{"compound": "the reactant complex of the gas-phase ligand exchange NiCl2 + Si(CH3)3(N(CH3)2) → Ni(N(CH3)2)Cl + SiCl(CH3)3", "system": "triplet", "method": "ωB97M-V//ωB97X-D3(BJ)", "remark": "not checked against measurements", "enthalpy at 298 K with respect to the infinitely separated reactants [kJ/mol]": -135.1}
{"compound": "intermediate of the gas-phase ligand exchange Hf(N(CH3)2)4 + AlCl3 → Hf(N(CH3)2)3Cl + Al(N(CH3)2)Cl2", "system": "singlet, with both the reactant and the product bonds", "method": "ωB97M-V//ωB97X-D3(BJ)", "remark": "not checked against measurements", "enthalpy at 298 K with respect to the infinitely separated reactants [kJ/mol]": -213.8}
{"compound": "reactant complex of the gas-phase protolysis Al(CH3CH(CH3)O)(CH3)2 + PH3 → Al(CH3CH(CH3)O)(CH3)(PH2) + CH4", "system": "S = 0", "method": "r2SCAN-D4//ωB97X-D3(BJ)", "remark": "not checked against measurements", "enthalpy at 298 K with respect to the infinitely separated reactants [kJ/mol]": -40.1}
{"compound": "reactant complex (RC) for the ligand-exchange reaction SiF3CH3 + Al(CH3)3 → SiF2(CH3)2 + Al(CH3)2F in the gas phase", "system": "S = 0", "method": "ωB97M-V//ωB97X-D3(BJ)", "remark": "not checked against measurements", "enthalpy at 298 K with respect to the infinitely separated reactants [kJ/mol]": -28.5}